Experimentally, SiO2 (amorphous, fused silica) has a band gap of 9.0 eV (298 K). When alpha-cristobalite silicon dioxide in P4₁2₁2 is calculated with HSE, the computed energy band gap is 7.63 eV.

When Mo1 O4 Sn1 in I4₁/a is calculated with r2SCAN+rVV10, the computed energy band gap is 1.59 eV.

We ran HSE on Ga2 H12 N3 O12 P3 in C2/c and found that its computed energy band gap is 6.24 eV.

When Be1 Br1 Cl1 in Cmmm is calculated with HSE, the computed energy band gap is 5.49 eV.

When copper germanium telluride (Cu₂GeTe₃) in Imm2 is calculated with rev-vdW-DF2, the computed energy band gap is 0.00 eV.

When B1 Hg2 O3 in C2/m is calculated with r2SCAN+rVV10, the computed energy band gap is 2.59 eV.

When Cu3 S4 Ti1 in P4̄3m is calculated with r2SCAN+rVV10, the computed energy band gap is 0.00 eV.

We ran HSE on In1 K1 O4 W1 in C2/m and found that its computed energy band gap is 3.60 eV.

When lithium tetrachloroiodate (LiICl₄) in C2/c is calculated with HSE, the computed energy band gap is 3.20 eV.

We ran r2SCAN+rVV10 on Be1 Br5 Li1 Pd1 in Pm and found that its computed energy band gap is 1.19 eV.

When F3 La1 O1 Pb1 in R3m is calculated with HSE, the computed energy band gap is 5.22 eV.

When Cd1 Ge2 O6 Zn1 in P2₁/c is calculated with DD-r2SCANH with spin-orbit coupling, the computed energy band gap is 4.86 eV.

In experiments on CuInS2 (I-42d), the band gap is 1.53 eV (chalcopyrite). When roquesite (copper indium sulfide) is calculated with DD-r2SCANH with spin-orbit coupling, the computed energy band gap is 1.05 eV.

We ran r²SCAN on ZnTeO3 in P63 and found that its computed energy band gap is 3.90 eV.

When Ca4 O3 Se4 in R3m is calculated with optB86b-vdW, the computed energy band gap is 1.67 eV.

When C1 F1 O3 Rb1 Zn1 in P6̄ is calculated with r²SCAN, the computed energy band gap is 4.87 eV.